DFT results

Compound, Space group, Case, Theory, Result
BaLa2Zn2, #65, -, HSE12s, elastic-constant Debye temperature T_D 148.8 K
CClF3, #36, at 8 GPa, rVV10, average volume per atom 11.7 Å3/atom